First-principles data

Q: What does WC give for hexagonal ZrMoN2 (space group P-6m2, No. 187)?
A: The D(E) averaged from about 0.2 eV below to about 0.2 eV above EF is 0.418 states/eV per atom, the mean Fermi speed is 4.701 10⁵ m/s, the G_Hill is 69.29 GPa, the Hill-averaged Young's modulus is 190.2 GPa, the C11 is 333.5 GPa and the C12 is 267.9 GPa.

Q: What does LDA give for tetragonal InNaO (space group P4/mmm, No. 123) ((001) plane strained biaxially by +2.4%, remaining dimensions unchanged)?
A: The D(E) averaged from about 0.2 eV below to about 0.2 eV above EF is 0.216 states/eV per atom, the mean Fermi speed is 5.501 10⁵ m/s, the E_strain is 6.198 meV per atom and the average in-plane stress (tensile positive) is 2.421 GPa.

Task: estimate the PBE result for tetragonal TaCrC2 (space group P4/mmm, No. 123).
Answer: D(E) averaged from about 0.2 eV below to about 0.2 eV above EF 0.520 states/eV per atom, mean Fermi speed 3.354 10⁵ m/s, spin polarization ratio near the Fermi energy 44.47 %, G_Hill 181.4 GPa, Hill-averaged Young's modulus 444.2 GPa and C11 531.8 GPa

Q: What does PBE+D3 give for tetragonal bismuth antimonate (BiSbO4) (space group P-4m2, No. 115)?
A: The D(E) averaged from about 0.2 eV below to about 0.2 eV above EF is 0.251 states/eV per atom.

Q: What does PBEsol give for CsN2 (space group I4/mmm) (on the lattice of CsO2)?
A: The D(E) averaged from about 0.2 eV below to about 0.2 eV above EF is 0.564 states/eV per atom and the mean Fermi speed is 4.210 10⁵ m/s.

Task: estimate the PBE result for cubic niobium nitride.
Answer: D(E) averaged from about 0.2 eV below to about 0.2 eV above EF 0.497 states/eV per atom and mean Fermi speed 8.184 10⁵ m/s

Task: estimate the SCAN result for trigonal PbGe2SnTe5 (space group P3m1, No. 156) (+2% biaxial strain parallel to (0001)) (remark: doubtful).
Answer: D(E) averaged from about 0.2 eV below to about 0.2 eV above EF 0.431 states/eV per atom

Task: estimate the vdW-DF-C09 result for rocksalt titanium nitride (space group Fm-3m, No. 225).
Answer: D(E) averaged from about 0.2 eV below to about 0.2 eV above EF 0.404 states/eV per atom and mean Fermi speed 7.331 10⁵ m/s